Calculated properties

compound  space group  theory  result
KAs3O4Cl2  #1  r²SCAN+rVV10  density 3.63 g/cm³; energy above competing phases 67 meV/atom; cohesive energy 3.80 eV/atom
lithium hydride  #194  DD-RSH-CAM  calculated band gap 4.10 eV
tetragonal Tl-2201  -  r²SCAN  largest atomic moment 0.46 μB; magnetisation 0.00 T; size of the spin polarisation at Fermi level 0.0 %; lead of parallel spins over the best other order -36.6 meV per magnetic atom
Lu3GaZr2F20  #31  r²SCAN  volume 16.7 Å³/atom